Computed values

We ran r2SCAN on Ca2 K3 O6 Ru1 (C2/m, #12) and found that its E(VB) − E(VB−1) in the spin channel of the valence-band maximum is 0.01 eV.
We ran r2SCAN+U on Fe1 Li1 O8 Se2 (C2/m, #12) and found that its E(VB) − E(VB−1) in the spin channel of the valence-band maximum is 0.18 eV.
We ran r2SCAN+U on Co5 O8 (C2, #5) and found that its E(VB) − E(VB−1) in the spin channel of the valence-band maximum is 0.01 eV.
We ran r2SCAN on Ba2 O6 Ru1 Sm1 (Fm-3m, #225) and found that its E(VB) − E(VB−1) in the spin channel of the valence-band maximum is 0.26 eV.
We ran r2SCAN+U on NaCrP2O7 (sodium chromium pyrophosphate) (P21/c, #14) and found that its E(VB) − E(VB−1) in the spin channel of the valence-band maximum is 0.06 eV.
We ran r2SCAN on CuSeO4·H2O (P-1, #2) and found that its E(VB) − E(VB−1) in the spin channel of the valence-band maximum is 0.26 eV.
When CsPuSnCl6 (C2) is calculated with r2SCAN+rVV10, the E(VB) − E(VB−1) in the spin channel of the valence-band maximum is 0.23 eV and the energy spacing ΔE between the α- and β-spin valence-band tops is 1.18 eV.
We ran r2SCAN+U on KNiPO4 (potassium nickel phosphate) (Pna21, #33) and found that its E(VB) − E(VB−1) in the spin channel of the valence-band maximum is 0.00 eV.
When magnesiochromite (magnesium chromite) is calculated with r2SCAN+U, the E(VB) − E(VB−1) in the spin channel of the valence-band maximum is 0.00 eV.
We ran r2SCAN+U on CaNiH3BP2O10 (C2/c) and found that its E(VB) − E(VB−1) in the spin channel of the valence-band maximum is 0.00 eV.
When Gd1 Rb2 S4 Y1 (P-3m1, #164) is calculated with r2SCAN+rVV10, the E(VB) − E(VB−1) in the spin channel of the valence-band maximum is 0.00 eV.
When Ag1 F6 Li1 Zn1 (P42nm, #102) is calculated with r2SCAN, the E(VB) − E(VB−1) in the spin channel of the valence-band maximum is 0.00 eV.
When F6 Mn1 Ra2 (P-3m1, #164) is calculated with r2SCAN+U, the E(VB) − E(VB−1) in the spin channel of the valence-band maximum is 0.00 eV.
When Am1 O6 Th2 (P-3m1, #164) is calculated with r2SCAN, the E(VB) − E(VB−1) in the spin channel of the valence-band maximum is 0.15 eV.
We ran r2SCAN+rVV10 on Cd1 Np2 Rb2 Se6 (C2/m, #12) and found that its E(VB) − E(VB−1) in the spin channel of the valence-band maximum is 0.01 eV.
When AlPuF6 (Fm-3m) is calculated with r2SCAN, the E(VB) − E(VB−1) in the spin channel of the valence-band maximum is 0.00 eV.
We ran r2SCAN+rVV10 on CsFeScTe3 (P21/m) and found that its E(VB) − E(VB−1) in the spin channel of the valence-band maximum is 0.22 eV.
We ran r2SCAN+U on Cu2 O24 P6 Sb1 Ti3 (R3, #146) and found that its E(VB) − E(VB−1) in the spin channel of the valence-band maximum is 0.00 eV and its energy spacing ΔE between the α- and β-spin valence-band tops is 0.00 eV.
When Er1 Gd1 H2 I4 (P-6m2, #187) is calculated with r2SCAN+rVV10, the E(VB) − E(VB−1) in the spin channel of the valence-band maximum is 0.23 eV.
When Sr2ScRuO6 (C2/m) is calculated with r2SCAN, the E(VB) − E(VB−1) in the spin channel of the valence-band maximum is 0.27 eV.
When spiroffite-type Co2Te3O8 is calculated with r2SCAN+U, the E(VB) − E(VB−1) in the spin channel of the valence-band maximum is 0.00 eV.
We ran r2SCAN on Cu6 F11 O1 (P1, #1) and found that its E(VB) − E(VB−1) in the spin channel of the valence-band maximum is 0.04 eV.
When La2 Ni1 O6 Pt1 (C2/m, #12) is calculated with r2SCAN+U, the E(VB) − E(VB−1) in the spin channel of the valence-band maximum is 0.20 eV.
When Fe1 Mo1 O6 Ti1 (P42nm, #102) is calculated with r2SCAN+U, the E(VB) − E(VB−1) in the spin channel of the valence-band maximum is 0.00 eV.